First-principles data

chalcopyrite copper indium telluride by an optimally tuned hybrid (PBE-based, with a spin-orbit correction) → calculated Eg,dir − Eg,fund (OT hybrid functional) 0.00 eV
defect chalcopyrite CdIn2Te4 in I-4 by an optimally tuned hybrid (PBE-based, with a spin-orbit correction) → calculated Eg,dir − Eg,fund (OT hybrid functional) 0.00 eV
rhombohedral lithium niobate in R3c, #161 by an optimally tuned hybrid (PBE-based, with a spin-orbit correction) → calculated Eg,dir − Eg,fund (OT hybrid functional) 0.09 eV
SrReN3 in C2/c by an optimally tuned hybrid (PBE-based, with a spin-orbit correction) → calculated Eg,dir − Eg,fund (OT hybrid functional) 0.05 eV
SrScIO6 in P-31c, #163 by an optimally tuned hybrid (PBE-based, with a spin-orbit correction) → calculated Eg,dir − Eg,fund (OT hybrid functional) 0.16 eV
KAsO3 (potassium metaarsenate) in P-1, #2 by an optimally tuned hybrid (PBE-based, with a spin-orbit correction) → calculated Eg,dir − Eg,fund (OT hybrid functional) 0.00 eV
rutile-type zirconia in P4_2/mnm, #136 by an optimally tuned hybrid (PBE-based, with a spin-orbit correction) → calculated Eg,dir − Eg,fund (OT hybrid functional) 0.03 eV
ZnGa4As4S in R3m, #160 by an optimally tuned hybrid (PBE-based, with a spin-orbit correction) → calculated Eg,dir − Eg,fund (OT hybrid functional) 0.00 eV
orthorhombic zinc silicon nitride by an optimally tuned hybrid (PBE-based, with a spin-orbit correction) → calculated Eg,dir − Eg,fund (OT hybrid functional) 0.31 eV
RbErO2 in R-3m by an optimally tuned hybrid (PBE-based) (remark: 4f levels left out) → calculated Eg,dir − Eg,fund (OT hybrid functional) 0.22 eV, tuned fraction of short-range exact exchange 26.5 %, spread of the Wannier function used for tuning 1.35 Å²
Ba2Ge3O8 in C2/m by an optimally tuned hybrid (PBE-based, with a spin-orbit correction) → calculated Eg,dir − Eg,fund (OT hybrid functional) 0.48 eV
ordered In0.5GaAl0.5O3 in C2/c, #15 by an optimally tuned hybrid (PBE-based, with a spin-orbit correction) → calculated Eg,dir − Eg,fund (OT hybrid functional) 0.04 eV
pyrite-type magnesium fluoride by an optimally tuned hybrid (PBE-based) → calculated Eg,dir − Eg,fund (OT hybrid functional) 0.00 eV, tuned fraction of short-range exact exchange 46.7 %, spread of the Wannier function used for tuning 0.55 Å²
Sr2Pb3O8 in C2/m by an optimally tuned hybrid (PBE-based, with a spin-orbit correction) → calculated Eg,dir − Eg,fund (OT hybrid functional) 0.19 eV
ordered ZnSn0.5Si0.5P2 in I-4, #82 by an optimally tuned hybrid (PBE-based, with a spin-orbit correction) → calculated Eg,dir − Eg,fund (OT hybrid functional) 0.24 eV
Ba(SH)I in P6_3mc, #186 by an optimally tuned hybrid (PBE-based, with a spin-orbit correction) → calculated Eg,dir − Eg,fund (OT hybrid functional) 0.20 eV
Ba5Al6O14 in Cmc2_1, #36 by an optimally tuned hybrid (PBE-based, with a spin-orbit correction) → calculated Eg,dir − Eg,fund (OT hybrid functional) 0.16 eV
Ba2Sc2O5 in Pbam, #55 by an optimally tuned hybrid (PBE-based, with a spin-orbit correction) → calculated Eg,dir − Eg,fund (OT hybrid functional) 0.15 eV
Cd3Zr2O7 in Cmc21 by an optimally tuned hybrid (PBE-based, with a spin-orbit correction) → calculated Eg,dir − Eg,fund (OT hybrid functional) 0.00 eV
K2PdC2 in P-3m1 by an optimally tuned hybrid (PBE-based, with a spin-orbit correction) → calculated Eg,dir − Eg,fund (OT hybrid functional) 0.03 eV
CaBi2Se4 in R-3m, #166 by an optimally tuned hybrid (PBE-based, with a spin-orbit correction) → calculated Eg,dir − Eg,fund (OT hybrid functional) 0.00 eV
RbHfF5 in Cmce by an optimally tuned hybrid (PBE-based, with a spin-orbit correction) → calculated Eg,dir − Eg,fund (OT hybrid functional) 0.03 eV
wurtzite MgTe in P63mc by an optimally tuned hybrid (PBE-based, with a spin-orbit correction) → calculated Eg,dir − Eg,fund (OT hybrid functional) 0.00 eV
Li2CaSiO4 (lithium calcium silicate) in I-42m, #121 by an optimally tuned hybrid (PBE-based) → calculated Eg,dir − Eg,fund (OT hybrid functional) 0.49 eV, tuned fraction of short-range exact exchange 34.4 %, spread of the Wannier function used for tuning 1.01 Å²